First-principles data

trigonal magnesium ferrite (MgFe2O4) in P-3m1
functional: r2SCAN+rVV10
largest atomic moment: 3.52 μB
magnetisation: 0.00 T
lead of parallel spins over the best other order: -275.7 meV per magnetic atom
experiment: MgFe2O4 (spinel, Fd-3m): ordered moment 3.89 μB (for Fe, Fe3+ on tetrahedral A site, 14 mol% Mg on A sites, neutron diffraction), saturation magnetisation 0.138 T (298 K)

hexagonal Ce-Mg-Pt compound CeMgPt in P-62m
functional: r²SCAN
largest atomic moment: 1.01 μB
magnetisation: 0.21 T
size of the spin polarisation at Fermi level: 40 %

BeFeCrO4 in Pnma
functional: r²SCAN
largest atomic moment: 3.88 μB
magnetisation: 0.36 T
lead of parallel spins over the best other order: -99 meV per magnetic atom

hexagonal titanium manganese tin germanide TiMn6Sn5Ge in P6mm
functional: r²SCAN
largest atomic moment: 3.66 μB
magnetisation: 0.00 T
size of the spin polarisation at Fermi level: 0.0 %